Computed values

Within LDA on r2SCAN+rVV10 geometries, the 180-degree domain wall lying in (100) in ferroelectric Pca21 ZrO2 (with the tetragonal pattern reversed and the polar layers in register, strained across the polar axis by -1.5% along a and 0% along b) (remark: not checked against measurements) is found to have a domain-wall energy of 203.9 mJ/m² and an activation energy for concerted one-step motion of the full wall with oxygen crossing the cation plane of 39.4 mJ/m².